## PdAl2 (Fm-3m, #225), type: rutile
a second structure type results
change of volume to the rutile form: 13.0 %
computed change of the functional's gap to the rutile form: 0.00 eV